Simulation summary

DFT-HSE06 predicts that Ta3Co4Ge4 in Immm has a DOS near EF (about ±0.4 eV) of 0.321 states/eV per atom.
HSE12 gives SrCaMn8As4 in P2/m (remark: doubtful: the result may owe much to the strain of another method's geometry) a DOS near EF (about ±0.4 eV) of 0.246 states/eV per atom, a spin polarisation near the Fermi level of -47.26 % and a largest local spin magnetic moment μ_spin of 4.161 μB.